DFT results

[DFT (r2SCAN)] monoclinic Ba3Zn2Sb4 (C2/m): calculated band gap = 0.00 eV
[r2SCAN+rVV10] monoclinic HfTeO5 (C2/c): density = 7.38 g/cm³, energy above competing phases = -11 meV/atom, cohesive energy = 5.60 eV/atom
[DFT (r2SCAN)] calcite (CaCO3): density = 2.71 g/cm³, cohesive energy = 6.08 eV/atom; vs observed: density = 2.71 g/cm³ (calcite, 298 K), cohesive energy = 2849.3 kJ/mol (298 K, enthalpy of atomisation at 298.15 K)
[DFT (r2SCAN)] orthorhombic Ti2ZnN (Cmcm) (remark: −2.21 eV on another face): adsorption energy of F by r2SCAN = -1.671 eV
[DFT (r2SCAN)] alpha-LaB3O6: bulk modulus = 128 GPa
[r2SCAN+rVV10] monoclinic AgBi6S9 (C2/m): formation energy = -0.38 eV per atom
[r2SCAN+rVV10] monoclinic Sb2AsSe2 (C2/m): density = 5.95 g/cm³, energy above competing phases = -4 meV/atom, cohesive energy = 3.01 eV/atom
[DFT (r2SCAN)] gamma-Pb3V2O8(10-11) slab: surface energy = 0.27 J/m²
[DFT (r2SCAN)] orthorhombic Mn3Al2Ge (Cmmm): density = 5.81 g/cm³, energy above competing phases = 20 meV/atom, cohesive energy = 3.71 eV/atom, states at Fermi level = 0.42 per eV per atom
[r2SCAN+rVV10] cubic Cd4TeSe3 (P-43m), iron at an interstitial site (Fe(i)): volume that one added Fe atom takes up = 16.0 Å³, change of the cell's net moment with one Fe atom added = 2.52 μB
[HSEsol] MgTeO4 (P21/c): calculated band gap = 3.55 eV
[r2SCAN+D4] orthorhombic Sb(TeO3)Cl (Pnma): formation energy = -1.25 eV per atom